Simulation summary

CH2NCH2 adsorbed on η2-CuAl(001) terminated by Al and Cu (axes b < c < a) by optB88-vdW//rev-vdW-DF2 (remark: the same calculation in rev-vdW-DF2 missed its lab check) -> formation energy relative to CH4(g), NH3(g) and H2(g) 1.29 eV
H interstitial defect in the vicinity of the orthorhombic HfO2(100)/a-SiO2 interface, 1.0 Å into the amorphous SiO2 from interface 2, bonded to 1 O at charge +1, bonded to 1 Hf + 1 Si at charge -1, Fermi level at the VBM of orthorhombic HfO2, against H2 molecules by HSE06 hybrid DFT (remark: one site in one model; not checked against measurements) -> E_f (q = +1) -4.43 eV, E_f (q = -1) 4.64 eV
adsorbed NH2 on Ru(0001) with preadsorbed F at 11.8 atoms/nm², supercell area of 1.02 nm² by r²SCAN+rVV10//rev-vdW-DF2 (remark: the same calculation in rev-vdW-DF2 missed its lab check on clean surfaces) -> formation energy relative to NH3(g) and H2(g) -0.59 eV, change in adsorption energy relative to the clean surface (positive = weaker binding) 0.22 eV
O vacancy near the interface of HfO2/SiO2 on Si(001) (model 2), 0.3 Å into the amorphous HfO2 from interface 3, the second interface of SiO2 with HfO2, at a site bonded to 3 Hf, Fermi level at the VBM of Si, against O2 molecules by r2SCAN meta-GGA (remark: one site in one model; the defect moves or rebonds away from this site; not converged with the cell's size; a lower structure may be missing; not checked against measurements) -> E_f (q = +2) 3.60 eV
SiBrCl on a ScSi(010) surface terminated by both Sc and Si atoms (indexed with c < a < b) by RPBE//rev-vdW-DF2 (remark: the same calculation in rev-vdW-DF2 missed its lab check; some starts fell apart, so it may be short-lived) -> formation energy ΔEf with respect to gaseous HCl, SiH4, HBr and H2 -2.57 eV
N_O near the a-HfO2/a-InGaZn4O7 interface, 0.7 Å into the amorphous HfO2 from interface 2, at a site bonded to 3 Hf, Fermi level at the VBM of amorphous InGaZn4O7, against N2 molecules and O2 molecules by HSE06 hybrid DFT (remark: one site in one model; the defect moves or rebonds away from this site; not converged with the cell's size; its depth differs with its charge; not checked against measurements) -> E_f (q = +4) -4.16 eV
Ga vacancy near the HfO2/GaN(0001) interface, Ga-polar (0001) GaN/HfO2 interface 1, 6.1 Å deep in GaN, 4 N neighbours, EF = E_VBM(GaN), referenced to α-Ga by HSE06 hybrid DFT (remark: one site in one model; a broken-symmetry spin state; a hybrid's energy for a metal is a doubtful reference; not checked against measurements) -> E_f (q = +1) 7.15 eV
CF2C(O)CHC(CF3)O adsorbed on θ-CuAl2(101) (Al/Cu-terminated) by optB88-vdW//rev-vdW-DF2 (remark: the same calculation in rev-vdW-DF2 missed its lab check) -> formation energy ΔEf with respect to gaseous H2O, CH4, HF and H2 7.38 eV
interstitial H near the interface of Al2O3 on Si(001), 0.1 Å into the Si from interface 1, the upper (001) face of Si against Al2O3, bonded to 1 O at charge +1, bonded to 1 Si at charge -1, Fermi level at the VBM of Si, against H2 molecules by HISS (remark: one site in one model; not checked against measurements) -> E_f (q = +1) 0.10 eV, E_f (q = 0) 0.75 eV, E_f (q = -1) 1.70 eV
CH3NH adsorbed on the (10-11) facet of Ni2Al3 with Al as the terminating layer by r²SCAN+rVV10//rev-vdW-DF2 (remark: the same calculation in rev-vdW-DF2 missed its lab check) -> formation energy relative to CH4(g), NH3(g) and H2(g) -0.67 eV
N on O's site in amorphous In-Ga-Zn oxide (In:Ga:Zn = 2:2:1), at an O site originally bonded to Ga at 1.85 Å, Ga at 1.86 Å, In at 2.25 Å, Fermi level at the conduction band minimum, against ½N2 and ½O2 by HSE06 (relaxed in HSE06) (remark: a learned potential made the glass; not checked against measurements, and a related check on crystals missed; one site in one model) -> E_f (q = +1) 5.22 eV
SiH2Cl adsorbed on Si-terminated NbSi2(10-12) precovered with 13.7 Si per nm², 1.53 nm² cell by optB88-vdW//rev-vdW-DF2 (remark: the same calculation in rev-vdW-DF2 missed its lab check on clean surfaces; the surface itself rearranges; the layer has a lower arrangement that the search missed) -> formation energy relative to SiH4(g), HCl(g) and H2(g) -1.72 eV, change in adsorption energy relative to the clean surface (positive = weaker binding) -0.12 eV
HCO on Ir(211) with 1.6 preadsorbed MeCp ligands per nm², supercell area of 1.82 nm² by RPBE//rev-vdW-DF2 (remark: the same calculation in rev-vdW-DF2 missed its lab check on clean surfaces) -> formation energy relative to CH4(g), H2O(g) and H2(g) 1.22 eV
O_N in the vicinity of the SiO2/Si3N4 heterointerface, 0.5 Å into the amorphous Si3N4 from interface 2, at a site bonded to 3 Si, Fermi level at the VBM of amorphous Si3N4, against O2 molecules and N2 molecules by HISS (remark: one site in one model; not checked against measurements) -> E_f (q = +1) -4.37 eV, E_f (q = 0) -1.69 eV, E_f (q = -1) 1.61 eV
SiHBr(ads) on HfSi(210) (Si-term., b < c < a) by optB88-vdW//rev-vdW-DF2 (remark: the same calculation in rev-vdW-DF2 missed its lab check) -> formation energy relative to SiH4(g), HBr(g) and H2(g) -1.88 eV
Al(MeCp)(CH3) adsorbed on Al-terminated D023-ZrAl3(110) by RPBE//rev-vdW-DF2 (remark: the same calculation in rev-vdW-DF2 missed its lab check; some starts fell apart, so it may be short-lived) -> formation energy relative to Al(s), CH4(g) and H2(g) 7.57 eV
Ga vacancy point defect near the junction of GaN(0001) and Al0.5Ga0.5N lattice-coherent with it in the plane, 3.5 Å into the Al0.5Ga0.5N from interface 2, the N face, (000-1), of GaN against Al0.5Ga0.5N, at a site bonded to 4 N, Fermi level at the VBM of GaN, against α-Ga by HSE06 hybrid DFT (remark: one site in one model; the defect moves or rebonds away from this site; a hybrid's energy for a metal is a doubtful reference; not checked against measurements) -> E_f (q = +4) 6.37 eV, E_f (q = +3) 6.24 eV, E_f (q = +2) 7.10 eV
near-interfacial O_i defect in the SiO2-on-Si(001) structure (model #2), 8.2 Å into the Si from interface 2, bonded to 2 Si at charge 0, Fermi level at the VBM of Si, against O2 molecules by HISS (remark: one site in one model; not checked against measurements) -> E_f (q = 0) -2.97 eV
adsorbed H atom on CO-precovered Rh(211), CO precoverage 5.6 × 10¹⁴ cm⁻², supercell area of 1.07 nm² by rev-vdW-DF2 (remark: this method missed its lab check on clean surfaces) -> formation energy E_f with respect to gaseous H2 -0.45 eV, change in adsorption energy relative to the clean surface (positive = weaker binding) 0.11 eV
cyclo-C(CH)CHCHCHCH adsorption structure on HfN(100) with Hf/N surface termination by RPBE//rev-vdW-DF2 (remark: the same calculation in rev-vdW-DF2 missed its lab check) -> formation energy relative to CH4(g) and H2(g) 7.59 eV
F dopant at the O site of amorphous Ga-Zn-O with cation ratio Ga:Zn = 1:2, in place of an O atom that was bonded to Ga at 1.86 and 1.88 Å and Zn at 1.96 Å, Fermi level at the bottom of the conduction band, with 1/2 F2 and 1/2 O2 as references by r2SCAN meta-GGA (remark: a learned potential made the glass; not checked against measurements; one site in one model) -> E_f (q = +1) -0.45 eV, E_f (q = -1) 0.93 eV
CH adsorbed on Ru/Si-terminated CsCl-type RuSi(110) precovered with 14.4 Si per nm², supercell area of 0.97 nm² by rev-vdW-DF2 (remark: this method missed its lab check on clean surfaces; the surface itself rearranges; an adsorbed state may be short-lived) -> formation energy relative to CH4(g) and H2(g) 0.51 eV, change in adsorption energy relative to the clean surface (positive = weaker binding) -1.04 eV
interstitial oxygen close to the interface between Al2O3 and Al0.25Ga0.75N(0001), 5.9 Å into the Al0.25Ga0.75N from interface 1, the Ga face, (0001), of Al0.25Ga0.75N against Al2O3, bonded to 1 Al + 3 Ga at charge +2, bonded to 1 Al + 2 Ga at charge -2, Fermi level at the VBM of Al0.25Ga0.75N, against O2 molecules by HISS (remark: one site in one model; includes a wider rearrangement of the stack; the defect moves or rebonds away from this site; not checked against measurements) -> E_f (q = +2) -2.80 eV, E_f (q = +1) -0.82 eV
SiF* on Si-terminated tetragonal WSi2(112) with O* preadsorbed at 12.9 nm⁻², supercell area of 1.24 nm² by optB88-vdW//rev-vdW-DF2 (remark: the same calculation in rev-vdW-DF2 missed its lab check on clean surfaces; the surface itself rearranges; the layer rearranges into a higher form than its reference, and a lower one may exist; may include a further rebuilding of the surface) -> formation energy relative to HF(g), SiH4(g) and H2(g) -0.10 eV, change in adsorption energy relative to the clean surface (positive = weaker binding) 1.08 eV